Simulation summary

According to r²SCAN, intermetallic Mg₂Co₃Ni [R3̄m] has a DOS at the Fermi level of 0.71 per eV per atom. At the r²SCAN level, Ca₂Pt₃CuSi₄ (calcium platinum copper silicide) [P4̄m2] shows an average volume per atom of 17.1 A^3/atom. At the r2SCAN shifted to the HSE06 gap level, KBaScF6 [P-31c] shows a no(589 nm) of 1.44 and a RI at 589 nm (along c) of 1.43. At the r2SCAN+U level, La2FeAlO6 [R-3] shows an energy above the ground-state hull of 21 meV atom⁻¹ and a mass per unit volume of 6.55 g/cm^3. At the r2SCAN+rVV10 shifted to the HSE06 gap level, Rb3TmY2Se6 [C2/m] shows an index of refraction at 589 nm for light polarized perpendicular to the ab-plane of 2.30, a refractive index for 589 nm light polarised parallel to the b-axis of 2.43 and a refractive index at 589 nm for light polarized along a of 2.43. At the r2SCAN+U level, As2 Fe1 O8 Sc1 [I4̄m2] shows a G-modulus of 73.0 GPa, a modulus of elasticity in tension of 191 GPa, a Poisson's ratio of 0.31, a mass per unit volume of 4.69 g/cm^3, a bulk modulus −V(∂P/∂V) of 161 GPa and a universal anisotropy index A^U of 0.63. At the r2SCAN+rVV10 level, As2 Cl9 K1 Rb2 [P321] shows a splitting of the top two valence bands of 1.27 eV. According to r²SCAN, LaMoN₃ (lanthanum molybdenum nitride) [P2₁/m] has an average Bader volume per La atom of 20.9 Å^3, an average Bader volume per Mo atom of 11.4 Å^3 and an average Bader volume per N atom of 17.4 Å^3. According to r²SCAN, intermetallic ScCuGa₂ [Cmcm] has an orbital-resolved DOS at EF for Sc 3d (eV⁻¹ per Sc atom) of 0.94, an orbital-resolved DOS at EF for Cu 3d (eV⁻¹ per Cu atom) of 0.12, an orbital-resolved DOS at EF for Ga 4s (eV⁻¹ per Ga atom) of 0.030 and an orbital-resolved DOS at EF for Ga 4p (eV⁻¹ per Ga atom) of 0.25. At the HSE06 level, Cd2 K3 O6 Sb1 [C2/m] shows a theoretical energy band gap of 3.33 eV. According to r²SCAN, intermetallic Nb₂Ni₂Ir [P4/mbm] has an orbital-resolved DOS at EF for Nb 4d (eV⁻¹ per Nb atom) of 0.47, an orbital-resolved DOS at EF for Ni 3d (eV⁻¹ per Ni atom) of 0.24 and an orbital-resolved DOS at EF for Ir 5d (eV⁻¹ per Ir atom) of 0.15. At the r²SCAN level, intermetallic NiRu₅Ga₆ [Immm] shows a product of resistivity and electron mean free path along the least favourable axis of 12.8 ×10⁻¹⁶ Ω m².